According to PBEsol, cubic Au1 Ga1 Hf1 in No. 216 has a V/N of 20 Å^3/atom.
At the HSE06 level, tetragonal Cu1 Pd2 Sn1 in No. 139 (-4.5% (010) biaxial strain, out-of-plane dimension fixed) (remark: without LO-TO splitting) shows a highest Γ-point phonon frequency of 237 cm-1.
At the PBEsol+SOC level, Gd2MnFe2 in Immm (at 5 GPa) shows a computed VBM–CBM gap of 0.0 eV.
At the PET-OMAD-S+D3(BJ) (machine-learned potential) level, orthorhombic Al2 Ga1 N1 P2 in No. 44 (at 3 gigapascals) shows an average lattice thermal conductivity at 300 K of 31.33 W/m·K and a mean κ_lat of the monoisotopic crystal at T = 300 K of 31.95 W/m·K.
According to r²SCAN+D3(BJ)-ATM, monoclinic Ga1 La1 O1 S1 Se1 in No. 11 has a V/N of 19 Å^3/atom.
At the r²SCAN+D4 level, zinc-blende gallium antimonide in No. 216 (biaxial ε_∥ = -3%, (110) plane) shows a computed E_g (direct) of 0.602 eV. Experiment gives unstrained GaSb (F-43m) a band gap of 0.67 eV (direct).
At the PBEsol level, tetragonal Pd1 Rh1 Ti4 in No. 123 (biaxial ε_∥ = -1%, (001) plane) shows a density of electronic states g(E) within roughly 0.2 eV on either side of the Fermi level of 0.669 states/eV per atom, an energy relative to the unstrained structure of 1.751 meV atom⁻¹ and an average in-plane normal stress (+ tensile, − compressive) of -1.841 GPa.
At the HSE12s level, tetragonal Cd1 O2 Sr1 in No. 123 (lattice fixed to that of SrCuO2) shows a density of electronic states g(E) within roughly 0.2 eV on either side of the Fermi level of 0.116 states/eV per atom.